Simulation summary

Y2Si3N4O3 [P-421m], (100) surface, 7.6 Å film
functional: LAK
remark: doubtful: it includes the strain energy of another functional's geometry
surface energy: 2.70 J m-2

(100) beta-antimony tetroxide surface, 8.7 Å thick layer
functional: r2SCAN meta-GGA
surface energy: 1.31 J m-2

(11-20) KNaGe<sub>7</sub> surface [P3m1, #156], 12.6 Å thick layer
functional: r2SCAN meta-GGA
remark: doubtful: it includes the strain energy of another functional's geometry
surface energy: 0.20 J m-2

KH [Fm-3m], (110) surface, 11.9 Å film
functional: LAK
remark: doubtful: it includes the strain energy of another functional's geometry
surface energy: 0.38 J m-2

CdZnSeTe [P3m1], (11-20) surface, 8.7 Å film
functional: PBE+D3(BJ)
remark: doubtful: it includes the strain energy of another functional's geometry
surface energy: 0.27 J m-2

AlNbN2 [R-3m], (11-20) surface, 5.7 Å film
functional: DFT-LDA
surface energy: 3.23 J m-2

(010) NaAgCo<sub>2</sub>O<sub>4</sub> surface [C2/m, #12], 5.7 Å thick layer
functional: GGA-PBE
remark: doubtful: the cell isn't fully relaxed
surface energy: 1.31 J m-2

(100) BaSrSi<sub>4</sub> surface [I-4m2, #119], 9.0 Å thick layer
functional: PET-OMAD-S (machine-learned potential)
surface energy: 0.73 J m-2

SnO2 [P3221], (0001) surface, 12.8 Å film
functional: PET-OMat-S+D3(BJ) (machine-learned potential)
surface energy: 0.67 J m-2

CO<sub>2</sub> (carbon dioxide) [P3<sub>2</sub>21, #154], (0001) face, 4.6 Å thick layer
functional: GGA-PBE
remark: doubtful: it includes the strain energy of another functional's geometry
surface energy: -1.17 J m-2

(110) KTlI<sub>2</sub> surface [P4/mmm, #123], 15.3 Å thick layer
functional: GGA-PBE
surface energy: 0.10 J m-2

(100) alpha-zirconium monosilicide surface, 10.4 Å thick layer
functional: MACE-MPA-0 (machine-learned potential)
surface energy: 2.20 J m-2